Simulation summary

formula; space group; case; functional; result
Al4NbTi; Amm2; -; PET-MAD-S 1.6 (machine-learned potential); atomic volume 15.8 Å³/atom
Co8Ge5Si3; R3; under 3 GPa; DFT (PBE); relative volume change -1.599 %